DFT results

Formula, Space group, Case, Method, Calculated band gap [eV]
Si2CSn(100) surface, Fmm2, 16.5 Å thick layer, vdW-DF2, 0.80
SrSbO2Cl(010) surface, P21/m, 6.2 Å thick layer, HSEsol, 4.46
palladium niobium telluride PdNb2Te6, C2/m, -, HISS, 0.00
magnesium aluminum niobium carbide Mg2AlNb6C3, Cm, -, HSE06, 0.00
CsVSe2, C2/c, "(001) surface, 10.6 Å film", HSE06, 1.49
magnesium rhodium nickel antimonide Mg2RhNiSb2, Ibam, "(010) surface plane, 18.6 Å thick layer", HISS, 0.00
scandium niobium silicide ScNb2Si2, P4/mbm, "(100) surface plane, 6.9 Å thick layer", HSE06, 0.00
Hg9Be2MgS6Te6, Cm, -, r²SCAN, 0.00
intermetallic ScNi, -, "(110)-cut slab, thickness ≈ 9 Å, Cu substituted for the outermost Ni", LDA, 0.00
intermetallic WFe5Al4(110) surface, P4/mmm, 8.1 Å thick layer, HSE12s, 0.00
nickel vanadium sulfide NiV2S4, C2/m, "(001) surface plane, 5.2 Å thick layer", HSEsol, 0.00
gold thallium bromide AuTlBr4, C2/m, "isolated sheet, 4-layer-thick film", HISS+SOC, 1.88
rubidium potassium sulfide RbKS, Pnma, "(001) surface plane, 9.4 Å thick layer", LDA, 1.98
intermetallic V4MoIr5(101) surface, P4/mmm, 5.4 Å thick layer, HSE06, 0.00
intermetallic PdNi4Cu4, I4/mmm, -, HISS, 0.00
TaVSi, Pnma, -, HSE12s, 0.00
intermetallic La5RuSn2, Pbam, -, HSE06, 0.00
YHOSe, P21/m, "(010) surface, 17.8 Å film", HSE06, 3.27
Sc2TiRu3Si3, Amm2, "(010) surface, 17.4 Å film", HSE06, 0.00
vanadium tungsten silicide VW4Si3, I4/mcm, "(101) surface plane, 10.7 Å thick layer", HISS, 0.00
intermetallic Y2PtIn(110) surface, P4/mmm, 12.5 Å thick layer, HISS, 0.00
magnesium zinc oxide MgZn5O6, C2/m, "(100) surface plane, 19.1 Å thick layer", HISS, 3.63
gold germanide Au3Ge2, P-1, "(100) surface plane, 14.7 Å thick layer", HSE06, 0.00
manganese iron boride MnFeB3, Cmcm, -, HSE06, 0.00